## KLiTe (P4/nmm)
GW (G0W0@PBE) results
calculated bandgap energy: 3.87 eV